DFT results

Calculations on Ga incorporated on the Si sublattice (site 1 of 2) in trigonal TiMo2Si2C5 (P3m1) (1/8 substitution) with r²SCAN yield an energy of substitution of 1.18 eV.
With MS-PBEl, we obtain for Ta incorporated on the Ti sublattice in monoclinic ordered Hf0.5Ti0.5Se2 (P2/m) (1/4 substitution) (remark: doubtful: it includes the strain energy of another functional's geometry) an energy of substitution of 1.41 eV.
With BLYP+D3, we obtain for N substituting for O (next to 1 Zn) in Sr2ZnO3 (Immm) (1 in 15) (remark: doubtful: it includes the strain energy of another functional's geometry) an energy of substitution of 4.82 eV.
With LDA, we obtain for S incorporated on the O sublattice in rhombohedral Ca4IrO6 (R-3c) (1/24 substitution) (remark: doubtful: it includes the strain energy of another functional's geometry) an energy of substitution of 3.44 eV.
With PBEsol, we obtain for Sc incorporated on the Ba sublattice (10-fold site) in orthorhombic Ba2CdS3 (Pnma) (1/16 substitution) an energy of substitution of 2.27 eV.
With r²SCAN, we obtain for Pd incorporated on the Ir sublattice in A15 Mo3Ir (1/8 substitution) an energy of substitution of 0.87 eV.
With MACE-MPA-0 (machine-learned potential), we obtain for Sb incorporated on the Te sublattice in CdI2-type hafnium ditelluride (1/18 substitution) (remark: doubtful: it includes the strain energy of another functional's geometry) an energy of substitution of 1.58 eV.
Calculations on Cl incorporated on the O sublattice (site 1 of 2) in paramelaconite (Cu4O3) (1/12 substitution) with PBEsol (remark: doubtful: it relaxed to a cell whose proportions differ from the given one's by over 8%) yield an energy of substitution of 2.08 eV.
Calculations on Hf incorporated on the Zr sublattice (14-fold site) in kappa-phase Zr9Mo4O3 (1/18 substitution) with r²SCAN yield an energy of substitution of -0.03 eV.
Calculations on C substituting for P in Rh4SiP (R-3m) (1 in 4) with PBEsol yield an energy of substitution of 4.28 eV.
Calculations on Cl incorporated on the S sublattice (site 2 of 2) in triclinic Y6SbP2S3 (P-1) (1/9 substitution) with PBEsol yield an energy of substitution of 1.09 eV.
Calculations on Fe incorporated on the Pd sublattice in rhombohedral BaPdAg2In4 (R-3m) (1/4 substitution) with PBEsol yield an energy of substitution of 1.77 eV.
With HSE06+D3(BJ), we obtain for Sb incorporated on the Se sublattice (site 6 of 7) in trigonal Ti2Pt2SSe7 (P3m1) (1/21 substitution) an energy of substitution of 1.78 eV.
With PBEsol, we obtain for P substituting for O in Ba3NiN2O (P4/mmm) (1 in 4) an energy of substitution of 4.30 eV.
With LDA, we obtain for Hg incorporated on the Cd sublattice in stannite copper cadmium tin sulfide (I-42m) (1/4 substitution) (remark: doubtful: it includes the strain energy of another functional's geometry) an energy of substitution of 0.75 eV.
With PBEsol, we obtain for Pb incorporated on the Sn sublattice in rhombohedral SrIrZnSn (R3m) (1/8 substitution) an energy of substitution of 0.68 eV.
Calculations on I incorporated on the Se sublattice (site 1 of 2) in monoclinic Zr6C2NSe3 (C2/m) (1/9 substitution) with r²SCAN yield an energy of substitution of 2.57 eV.
Calculations on Ca incorporated on the Sr sublattice (8-fold site) in orthorhombic Sr3PdP4 (Immm) (1/12 substitution) with BEEF-vdW (remark: doubtful: it includes the strain energy of another functional's geometry) yield an energy of substitution of 0.20 eV.
Calculations on Zn incorporated on the In sublattice in tetragonal Au5InGe (P4/mmm) (1/4 substitution) with PBEsol yield an energy of substitution of 0.08 eV.
With r2SCAN+D3(BJ), we obtain for Po substituting for Te in VTeSe4 (C2/m) (1 in 6) an energy of substitution of -0.02 eV.
With MACE-MPA-0+D3(BJ) (machine-learned potential), we obtain for Bi incorporated on the Te sublattice in monoclinic Cd3SSeTe (Cc) (1/6 substitution) an energy of substitution of 1.40 eV.
Calculations on N incorporated on the O sublattice in cubic Y4O (Pm-3m) (1/8 substitution) with vdW-DF (remark: doubtful: it includes the strain energy of another functional's geometry) yield an energy of substitution of 2.59 eV.
With r²SCAN, we obtain for Ni incorporated on the Pt sublattice in L12-ordered CoPt3 (1/24 substitution) an energy of substitution of 0.09 eV.
Calculations on La incorporated on the Y sublattice (17-fold site) in monoclinic Y3Ag3Ga8 (C2/m) (1/6 substitution) with PBEsol yield an energy of substitution of 0.09 eV.